Computed values

formula; space group; functional; formation energy [eV/atom]
InAl3AsBi3; Amm2; BEEF-vdW; 0.0
Na2LiAg2AuC6; C2; PBEsol; 0.4